First-principles data

compound & symmetry & system & functional & remark & surface energy γ [J m⁻²] \\
\hline
orthorhombic Ba2ThO4(010) surface & Pbam & - & r2SCAN & - & 0.7 \\
tetragonal Sr2MgWO6(100) surface & - & - & r2SCAN & - & 1.2 \\
tetragonal La2Pa(001) surface & I4/mmm & - & r²SCAN+rVV10 & - & 0.8 \\
Ta4Co2C & Fd-3m & (311) surface & r2SCAN & - & 3.2 \\
trigonal Mg2CdSe3(10-12) surface & P-3m1 & - & r2SCAN & - & 0.4 \\
beta-Ga2Se3 & Cc & (021) surface & r2SCAN & - & 0.5 \\
ZnGa3ON3 & P1 & (1-10) surface & r2SCAN & - & 1.4 \\
rhombohedral Hf2W3Re(11-23) surface & R-3m & - & r2SCAN & - & 3.3 \\
rhombohedral Sn2TeSe(10-14) surface & R3m & - & r²SCAN+rVV10 & - & 0.3 \\
hexagonal Hf2Mo3N6(11-21) surface & P63/mcm & - & r2SCAN & - & 1.7 \\
monoclinic Ag7NiAl7SiTe16(111) surface & P2 & spin-paired calculation & r2SCAN & - & 0.3 \\
tetragonal Cu2InO4(101) surface & I41/a & - & r²SCAN+U+rVV10 & may be polar & 1.7 \\
tetragonal Cd2Be5Te7(101) surface & I-4m2 & - & r²SCAN+rVV10 & perhaps lowered by a distortion & 0.5 \\
orthorhombic Al2SbAs(010) surface & Pmn21 & - & r²SCAN+rVV10 & - & 0.8 \\
orthorhombic LaNb3O9(011) surface & P212121 & - & r2SCAN & perhaps lowered by a distortion & 1.1 \\
tetragonal Ag16Mg7SnGe8Se32(101) surface & P-4 & - & r2SCAN & - & 0.4 \\
monoclinic CuAlSi2N4(010) surface & Pc & - & r2SCAN & - & 2.1 \\
MgTlAs & P4/nmm & (001) surface & r2SCAN & - & 0.2 \\
tetragonal Pt2NiAl(101) surface & P4/mmm & - & r2SCAN & - & 2.0 \\
orthorhombic Sc2NiGa2(100) surface & Amm2 & spin-paired calculation & r2SCAN & - & 1.4 \\
monoclinic CoFe5N6(310) surface & C2 & - & r2SCAN & - & 1.4 \\
orthorhombic SrTa2Se4(110) surface & Pbcm & - & r²SCAN+rVV10 & - & 0.8 \\
Co2BeSi & Fm-3m & (111) surface & r2SCAN & - & 3.0 \\
trigonal Zr3Ta2N6(0001) surface & P-3m1 & - & r2SCAN & - & 0.1 \\
orthorhombic MgZn2Se3(010) surface & Cmc21 & - & r2SCAN & - & 0.4 \\
monoclinic Mg3Ta4O12F2(110) surface & C2/c & - & r2SCAN & - & 1.2 \\
cubic Li3GdN2(111) surface & Ia-3 & - & r2SCAN & - & 1.0 \\
orthorhombic Tl2LaCl5(101) surface & Pnma & - & r²SCAN+rVV10 & - & 0.3 \\
LaI2Cl & Cmcm & (021) surface & r²SCAN+rVV10 & - & 0.1 \\
orthorhombic La2MnN3(001) surface & Immm & - & r²SCAN+rVV10 & - & 1.2 \\
GdTi4C2O4 & P2/m & (001) surface & r2SCAN & - & 1.3 \\
Nb3GaSi5 & C2 & (11-1) surface & r2SCAN & - & 1.9 \\